Simulation summary

r²SCAN+D3(BJ) gives S4 Te1 Zr1 (#10) a mean distance d_avg of the 6 nearest atoms from the Zr site of 2.578 angstrom.